With PBE0-D3(BJ) on r²SCAN+rVV10 geometries, we obtain for one He atom in SnO2 with an amorphous structure (remark: not checked against measurements; a learned potential made the glass) an activation energy for permeation, from the gas phase to the top of the easiest path through the glass (median of 5 cells) of 1.72 eV and a diffusion energy barrier ΔE_diff (top of the easiest pathway through the glass, with the lowest-energy site as zero), median value for 5 cells of 1.32 eV.
Calculations on one Ar atom in ZrSiO4 with an amorphous structure (at one cell's bottleneck, in a ring of 1 Zr, 6 Si and 7 O atoms, centred 1.68 Å from the nearest atom of the undisturbed glass, closest contact Ar to O 2.60 Å) with r²SCAN+rVV10 (remark: not checked against measurements; a learned potential made the glass) yield an activation energy for permeation, from the gas phase to the top of the easiest path through the glass of 2.14 eV, an Ea for diffusion (highest transition state on the easiest route through the glass vs. the most stable site) of 2.25 eV and a zero-point vibrational energy correction to the permeation barrier height of 0.03 eV.
Calculations on one N2 molecule in MgSiO3 with an amorphous structure with r²SCAN+rVV10 (remark: not checked against measurements; a learned potential made the glass; in some cells a lower path may be missing, or the top is approximate, as no saddle converged, or counted from a lower form of the glass, or one of the path's saddles is unconfirmed, so the barrier may be too low) yield an activation energy for permeation, from the gas phase to the top of the easiest path through the glass (median of 5 cells) of 2.99 eV, a ZPE-corrected Ea for permeation (energy maximum on the lowest-barrier route through the amorphous solid, relative to the free gaseous permeant, median of 5 cells) of 3.07 eV, a diffusion energy barrier ΔE_diff (top of the easiest pathway through the glass, with the lowest-energy site as zero), median value for 5 cells of 3.18 eV and a diffusion barrier height ΔE‡ + ΔZPE (highest point of the easiest path through the glass minus the lowest site, median of 5 cells) of 3.21 eV.
With rev-vdW-DF2 on r²SCAN+rVV10 geometries, we obtain for one triplet O2 molecule in La2Si2O7 with an amorphous structure (at one cell's bottleneck, in a ring of 3 La, 2 Si and 5 O atoms, centred 1.63 Å from the nearest atom of the undisturbed glass, closest contact O to O 2.34 Å) (remark: not checked against measurements; a learned potential made the glass; bonds of the glass change; the search can miss sites where the gas takes an electron or reacts; one of the path's saddles is unconfirmed, so the barrier may be too low; a lower path may be missing) an activation energy for permeation, from the gas phase to the top of the easiest path through the glass of 2.03 eV and an Ea for diffusion (highest transition state on the easiest route through the glass vs. the most stable site) of 1.57 eV.